Calculated properties

r²SCAN on r²SCAN+rVV10 geometries run on hydroxylated α-cristobalite SiO2(101) (single silanols, 4.9 OH/nm²), intact adsorbed VOCl3, areal coverage of 0.61 per square nanometer finished: adsorbate-induced vacuum level shift relative to the adsorbate-free surface = 0.17 eV